Calculated properties

Formula  Space group  System  Method  Remark  Result
WSi2  I4/mmm  Ta migration by the vacancy mechanism, on W's site, paired with a vacancy of W  DFT-r2SCAN  a structure wasn't relaxed in its final electronic state  Bader charge of Ta (at the transition state) 0.83 e; magnetic moment of Ta (at the transition state) 0.0 μB; relaxation volume (at the transition state) 9.9 Å³; shortest Ta-Si distance (at the transition state) 2.58 Å; shortest Ta-W distance (at the transition state) 3.19 Å
aqueous cleavage of the As-O bond of As(OH)2-OAs(OH)2 (a cluster model of the native oxide of a III-V compound of As) by acid hydrolysis with H3O⁺  -  3 additional explicit water molecules, 1 M etchant, associative mechanism  ωB97M-V/SMD//B3LYP-D4  this method missed its lab check; probably too high, as the hydronium must stay beside the bond  electronic energy of the reactant complex relative to the separated reactants -49.7 kJ/mol; electronic energy of the first transition state relative to the separated reactants (As-O forms) -3.1 kJ/mol; electronic energy of the intermediate relative to the separated reactants (adduct) -9.1 kJ/mol; electronic energy of the second transition state relative to the separated reactants (As-O breaks and H transfer) -6.1 kJ/mol; electronic energy of the product complex relative to the separated reactants -46.6 kJ/mol
HfZrO$_{4}$  P$\bar{1}$  substitutional H impurity at the O site, ordered alloy, host site 2i (neighbors: 1 × Hf, 2 × Zr, 1 × O, ⟨d⟩ = 2.20 Å)  DD-RSH-CAM  -  distance from the H atom to its nearest neighbour, Zr (charge +1) 2.13 Å; displacement of the H atom from the lattice site (charge +1) 0.05 Å; distance from the H atom to its nearest neighbour, Zr (charge 0) 2.11 Å; displacement of the H atom from the lattice site (charge 0) 0.11 Å; distance from the H atom to its nearest neighbour, Hf (charge -1) 2.02 Å; displacement of the H atom from the lattice site (charge -1) 0.56 Å
β-Si$_{3}$N$_{4}$(0001) with 6.0 NH$_{2}$/nm² and 6.0 NH/nm²  -  band of the antisymmetric Si-N stretch of NH bonded to two Si (one mode per cell) at the reacting site after the step N-H* + SiMe2(NMe2)2 → N-SiMe(NMe2)2* + CH4, supercell cross-section 1.5 nm²  r2SCAN+rVV10  not checked against measurements; the product may have lower forms  infrared intensity (per cell, field normal to the surface) 110 km/mol